cubic ordered Mg₀.₇₅Cd₀.₂₅S [Pm3̄m] was studied in PBE, where its calculated largest Eg near the Fermi energy equals 0.508 eV and its calculated occupied-unoccupied gap equals 0.508 eV.